Calculated properties

Formula & System & Method & Remark & Result \\
\hline
solution-phase Si-Si bond oxidation of Si(SiH$_{3}$)$_{2}$F-SiH$_{3}$ (Si cluster model, oxidizer: H$_{2}$SO$_{5}$, solvent: water) & stepwise oxidation by 1 molar preassociated etchant with 3 added explicit waters & LC-ωPBE-D3(BJ)/SMD//B3LYP-D4 & this method missed its lab check; the change with temperature is unreliable & log10 of the Eyring rate constant per bond (s⁻¹) at 80 °C and 1 M preassociated etchant -6.1; log10 of the Eyring rate constant per bond (s⁻¹) at 130 °C and 1 M preassociated etchant -5.0 \\
Si-O bond breaking by acid hydrolysis (H$_{3}$O⁺, aqueous) in the Si(OSiH$_{3}$)(OH)$_{2}$-OSiH$_{3}$ cluster model of SiO$_{2}$ & 2 added explicit waters, c(etchant) = 1 mol/L, along the associative path & LC-ωPBE-D3(BJ)/SMD//B3LYP-D4 & this method missed its lab check; the change with temperature is unreliable; probably too high, as the hydronium must stay beside the bond & log10 of the reaction rate per bond in 1/s from the Eyring equation at 80 °C with 1 M etchant -1.3; log10 of the reaction rate per bond in 1/s from the Eyring equation at 160 °C with 1 M etchant -0.3 \\